Calculated properties

Task: estimate the LAK on r²SCAN geometries result for an O atom (bonded to 2 In and 1 Zn; to 2 In and 1 Ga without the defect; 1.68 Å from the defect) at interstitial H (charge -1; as a hydroxyl; nearest metals Ga at 2.6 Å, In at 2.7 Å, In at 2.8 Å, In at 2.9 Å and Zn at 2.9 Å) in amorphous oxide with a metal composition of In:Ga:Zn = 1:4:1 (remark: such values missed their lab check; a learned potential made the glass; metals trap two of the electrons, and in HSE06 such forms are almost never as stable as charge +1; includes a lasting rearrangement of the glass).
Answer: ¹⁷O C_Q 2.95 MHz

Q: What does r2SCAN give for an O atom (bonded to 3 In; to 3 In and 1 Zn without the defect; 2.75 Å from the defect) at an O vacancy (charge 0; the missing O was bonded to 3 In; nearest metals In at 1.8 Å, In at 2.3 Å, In at 2.3 Å, In at 3.1 Å and In at 3.6 Å) in amorphous oxide with a metal composition of In:Ga:Zn = 10:1:1 (remark: such values missed their lab check; a learned potential made the glass; it may ionize in a larger cell)?
A: The ¹⁷O C_Q is 3.27 MHz and the η_Q is 0.08.

Q: What does HSE06 on r²SCAN geometries give for an O atom (bonded to 2 In and 2 Ga; 3.03 Å from the defect) at an O vacancy holding two H (charge 0; as two H on metals; the missing O was bonded to 2 In, 1 Ga and 1 Zn; nearest metals Ga at 2.1 Å, In at 2.2 Å, Zn at 2.3 Å, In at 2.5 Å and Zn at 3.2 Å) in InGaZnO₄ in the amorphous state (remark: such values missed their lab check; a learned potential made the glass)?
A: The ¹⁷O C_Q is -2.39 MHz.

Task: estimate the r2SCAN result for an O atom (bonded to 1 In and 2 Ga; 2.72 Å from the defect) at interstitial H (charge -1; as H on metal; nearest metals Zn at 1.7 Å, Ga at 1.7 Å, Ga at 3.1 Å, Ga at 3.4 Å and Zn at 3.5 Å) in amorphous oxide with a metal composition of In:Ga:Zn = 2:2:1 (remark: such values missed their lab check; a learned potential made the glass; usually not the lowest form at this charge).
Answer: ¹⁷O C_Q 5.85 MHz and η_Q 0.11

Q: What does HSE06 on r²SCAN geometries give for an O atom (of a hydroxyl; neighbours Ga at 1.84 Å (which has 4 O), Zn at 1.93 Å (4 O); H at 1.039 Å; 1.04 Å from the defect) at interstitial H (charge -1; as a hydroxyl; nearest metals Ga at 2.2 Å, Zn at 2.2 Å, Ga at 2.5 Å, Zn at 2.6 Å and In at 3.1 Å) in amorphous oxide with a metal composition of In:Ga:Zn = 4:2:3 (remark: such values missed their lab check; a learned potential made the glass; metals trap two of the electrons, and in HSE06 such forms are almost never as stable as charge +1; includes a lasting rearrangement of the glass)?
A: The ¹⁷O C_Q is 5.02 MHz and the η_Q is 0.47.

Task: estimate the LAK on r²SCAN geometries result for an O atom (bonded to 3 Ga; 2.78 Å from the defect) at interstitial H (charge -1; as a hydroxyl; nearest metals Ga at 2.5 Å, Ga at 2.5 Å, Ga at 2.8 Å, Ga at 3.0 Å and Ga at 3.0 Å) in Ga₂O₃ in the amorphous state (remark: such values missed their lab check; a learned potential made the glass; metals trap two of the electrons, and in HSE06 such forms are almost never as stable as charge +1; includes a lasting rearrangement of the glass).
Answer: ¹⁷O C_Q 5.06 MHz

Task: estimate the LAK on r²SCAN geometries result for an O atom (bonded to 3 In and 1 Ga at 1.95 to 2.45 Å) in amorphous oxide with a metal composition of In:Ga:Zn = 2:1:1 (defect-free, quenched sample 7) (remark: such values missed their lab check; a learned potential made the glass).
Answer: ¹⁷O C_Q 2.47 MHz

Q: What does HSE06 on r²SCAN geometries give for an O atom (bonded to 1 In and 2 Zn; 3.24 Å from the defect) at an O vacancy holding one H (charge -1; as H on metal; the missing O was bonded to 3 In; nearest metals In at 2.1 Å, In at 2.1 Å, In at 2.3 Å, In at 3.5 Å and Zn at 3.5 Å) in amorphous In-Zn-O with In:Zn = 1:5 (remark: such values missed their lab check; a learned potential made the glass; it may ionize in a larger cell; metals trap two of the electrons, and in HSE06 such forms are almost never as stable as charge +1)?
A: The ¹⁷O C_Q is 4.05 MHz.

Q: What does HSE06 on r²SCAN geometries give for an O atom (bonded to 1 In and 3 Zn; 3.64 Å from the defect) at an O vacancy (charge +2; the missing O was bonded to 1 Ga and 3 Zn; nearest metals Zn at 2.1 Å, Ga at 2.3 Å, Zn at 2.5 Å, Zn at 2.6 Å and Zn at 3.1 Å) in amorphous oxide with a metal composition of In:Ga:Zn = 1:3:6 (remark: such values missed their lab check; a learned potential made the glass; includes a lasting rearrangement of the glass)?
A: The ¹⁷O C_Q is -2.66 MHz.

Task: estimate the r2SCAN result for an O atom (bonded to 4 Zn; 3.39 Å from the defect) at interstitial H (charge -1; as a hydroxyl; nearest metals Zn at 2.4 Å, Zn at 2.4 Å, Zn at 2.6 Å, Zn at 2.6 Å and Zn at 2.7 Å) in amorphous Ga-Zn-O with Ga:Zn = 1:5 (remark: such values missed their lab check; a learned potential made the glass; metals trap two of the electrons, and in HSE06 such forms are almost never as stable as charge +1; includes a lasting rearrangement of the glass).
Answer: ¹⁷O C_Q 4.39 MHz and η_Q 0.16

Q: What does r2SCAN give for an O atom (bonded to 2 In and 2 Zn at 2.02 to 2.25 Å) in amorphous In-Ga-Zn oxide (In:Ga:Zn = 2:1:2) (defect-free, quenched sample 2) (remark: such values missed their lab check; a learned potential made the glass; the sign means little, as η is near 1)?
A: The ¹⁷O C_Q is -2.42 MHz and the η_Q is 0.91.

Q: What does LAK on r²SCAN geometries give for an O atom (bonded to 4 Zn; to 3 Zn without the defect; 3.77 Å from the defect) at interstitial H (charge +1; as a hydroxyl; nearest metals Zn at 2.3 Å, Zn at 2.4 Å, Zn at 2.4 Å, Zn at 2.6 Å and Zn at 2.7 Å) in amorphous oxide with a metal composition of In:Ga:Zn = 1:1:4 (remark: such values missed their lab check; a learned potential made the glass; includes a lasting rearrangement of the glass)?
A: The ¹⁷O C_Q is 3.21 MHz.

Task: estimate the r2SCAN result for an O atom (bonded to 1 In, 1 Ga and 1 Zn; 3.04 Å from the defect) at an O vacancy (charge +2; the missing O was bonded to 2 In and 1 Ga; nearest metals In at 2.3 Å, In at 2.4 Å, Ga at 2.6 Å, Zn at 3.4 Å and Ga at 3.5 Å) in amorphous oxide with a metal composition of In:Ga:Zn = 3:1:2 (remark: such values missed their lab check; a learned potential made the glass).
Answer: ¹⁷O C_Q 5.06 MHz and η_Q 0.53

Q: What does LAK on r²SCAN geometries give for an O atom (bonded to 3 Ga and 1 Zn; 2.64 Å from the defect) at an O vacancy holding one H (charge +1; as H on metal; the missing O was bonded to 3 Ga; nearest metals Ga at 1.9 Å, Ga at 2.3 Å, Ga at 2.3 Å, Zn at 2.5 Å and Ga at 3.4 Å) in amorphous oxide with a metal composition of In:Ga:Zn = 1:2:1 (remark: such values missed their lab check; a learned potential made the glass)?
A: The ¹⁷O C_Q is 3.38 MHz.

Task: estimate the LAK on r²SCAN geometries result for an O atom (bonded to 3 Ga; 2.84 Å from the defect) at an O vacancy holding two H (charge 0; as two H on metals; the missing O was bonded to 2 Ga and 2 Zn; nearest metals Zn at 1.8 Å, Ga at 2.0 Å, Ga at 2.1 Å, Zn at 2.3 Å and Ga at 3.3 Å) in amorphous Ga-Zn-O with Ga:Zn = 5:1 (remark: such values missed their lab check; a learned potential made the glass).
Answer: ¹⁷O C_Q -4.84 MHz

Task: estimate the r2SCAN result for an O atom (bonded to 2 Ga and 1 Zn; 3.86 Å from the defect) at interstitial H (charge +1; as a hydroxyl; nearest metals Ga at 2.4 Å, Zn at 2.5 Å, Ga at 2.9 Å, In at 3.0 Å and In at 3.0 Å) in amorphous oxide with a metal composition of In:Ga:Zn = 1:3:2 (remark: such values missed their lab check; a learned potential made the glass; the sign means little, as η is near 1).
Answer: ¹⁷O C_Q 5.21 MHz and η_Q 0.92